Computed values

At the r2SCAN+rVV10 on rev-vdW-DF2 geometries level, an ordered monolayer of the carboxylic acid C7HF5O2 (R-COOH → RCOO* + ½ H2, R = pentafluorophenyl) on bare Ir(111) (3.93 molecules per nm², 2 per cell) (remark: not checked against measurements) shows a work function of the bare surface of 5.64 eV.